Simulation summary

With DFT-r2SCAN, we obtain for MgPtF6 [R-3] (600 K) a cutoff frequency for 50% of the phonon heat transport in 100 nm grains of 66 cm⁻¹ and a cutoff frequency for 90% of the phonon heat transport in 100 nm grains of 223 cm⁻¹.
Calculations on Na2PdSe2 [Cmc21] with DFT-r2SCAN yield a calculated min. direct gap of 1.41 eV.
Calculations on Ba2AlGeP [P21/m] (600 K) with r²SCAN+rVV10 yield a 3rd-order/2nd-order force ratio in percent for thermal displacements with classical statistics of 29, a four-phonon scattering as a percentage of all scattering of heat-carrying phonons of 18 and a percentage contribution of tunneling to thermal conductivity of 9.
Calculations on the Th 4f7/2 core level of ThNiSn [F-43m] with DFT-HSE06 yield a core-level binding energy referenced to the VBM of 330.51 eV.